1. Al₃Pd₂ (No. 164), free-standing (0001) slab, 1.03 nm thick,, 10 atomic layers, both faces Al-terminated and cut 1.02 Å above the next Pd layer: r2SCAN relaxed interlayer spacing (layers 1 and 2 from the top) 0.854 Å, relaxed interlayer spacing (layers 2 and 3 from the top) 0.719 Å, relaxed interlayer spacing (layers 3 and 4 from the top) 0.986 Å
2. Ag (elemental silver) (No. 225), free-standing (111) slab, 1.19 nm thick,, 5 atomic layers, with 6.9 O atoms/nm² adsorbed in an ordered layer on the top face: r2SCAN (remark: magnetic here, unlike the bulk, perhaps spuriously) relaxed interlayer spacing (layers 1 and 2 from the top) 2.370 Å, relaxed interlayer spacing (layers 2 and 3 from the top) 2.363 Å, relaxed interlayer spacing (layers 3 and 4 from the top) 2.369 Å
3. HfN (hafnium mononitride) (No. 225), free-standing (100) slab, 1.13 nm thick,, 5 atomic layers: r2SCAN relaxed interlayer spacing (layers 1 and 2 from the top) 2.246 Å, relaxed interlayer spacing (layers 2 and 3 from the top) 2.253 Å, relaxed interlayer spacing (layers 3 and 4 from the top) 2.253 Å
4. WSi2 (I4/mmm), free-standing 2.95 nm thick (110) film, 13 atomic layers: r2SCAN relaxed interlayer spacing (layers 1 and 2 from the top) 2.248 Å, relaxed interlayer spacing (layers 2 and 3 from the top) 2.277 Å, relaxed interlayer spacing (layers 3 and 4 from the top) 2.271 Å
5. RuAl (ruthenium aluminide) (No. 221), free-standing (111) slab, 1.12 nm thick,, 13 atomic layers, both faces Al-terminated, with 6.5 F atoms/nm² adsorbed in an ordered layer on the top face: r2SCAN relaxed interlayer spacing (layers 1 and 2 from the top) 0.747 Å, relaxed interlayer spacing (layers 2 and 3 from the top) 0.928 Å, relaxed interlayer spacing (layers 3 and 4 from the top) 0.804 Å
6. Mo (molybdenum) (No. 229), free-standing (110) slab, 2.9 nm thick,, 13 atomic layers, with 7.1 F atoms/nm² adsorbed in an ordered layer on the top face: r2SCAN relaxed interlayer spacing (layers 1 and 2 from the top) 2.183 Å, relaxed interlayer spacing (layers 2 and 3 from the top) 2.245 Å, relaxed interlayer spacing (layers 3 and 4 from the top) 2.233 Å